Computed values

r2SCAN+rVV10 on rescaled rev-vdW-DF2 geometries run on outward diffusion of N at the Ru(10-11) surface, 1.5 N atoms/nm², from its most stable site 2.15 to 4.3 Å deep to that up to 2.15 Å deep (remark: the same calculation in rev-vdW-DF2 missed its lab check) finished: overall barrier (without zero-point energy) = 1.25 eV
PBEsol at r2SCAN's lattice run on cubic GaAs, nitrogen-silicon pair (N(As)–Si(Ga)), charge -1, Cs symmetry, local vibrational mode: the 3rd highest of 5 finished: harmonic wavenumber (64-site cell, one k-point) = 325 cm-1
r2SCAN run on amorphous oxide with a metal composition of In:Ga:Zn = 1:4:1, O atom (bonded to 3 Ga; 2.59 Å from the defect) at an O vacancy holding one H (charge -1; as H on metal; the missing O was bonded to 1 In and 3 Ga; nearest metals Ga at 1.8 Å, Ga at 2.0 Å, In at 2.5 Å, Ga at 2.5 Å and Ga at 3.1 Å) (remark: not checked against measurements; a learned potential made the glass; metals trap two of the electrons, and in HSE06 such forms are almost never as stable as charge +1; without the cell's charged background, about 0.2 eV higher per unit of positive charge; with the core hole its sign may differ) finished: initial-state O 1s binding-energy shift (relative to its element's mean in the defect-free film) = 0.15 eV, initial-state O 1s binding-energy shift (relative to the same atom without the defect) = 0.16 eV
harmonic transition-state theory on optB88-vdW//rev-vdW-DF2 run on NiHCl* + H* → NiCl* + H2* on Al-terminated Ni2Al3(10-11) (remark: the same calculation in rev-vdW-DF2 missed its lab check on barriers; the saddle is only one stage's, and another may be higher; DFT didn't follow the whole path) finished: log10 of the forward rate constant in s⁻¹ (200 °C, per site at unit coverages) = 4.1, log10 of the forward rate constant in s⁻¹ (300 °C, per site at unit coverages) = 5.8, log10 of the forward rate constant in s⁻¹ (400 °C, per site at unit coverages) = 7.0, log10 of the backward rate constant in s⁻¹ (300 °C, per site at unit coverages) = 9.4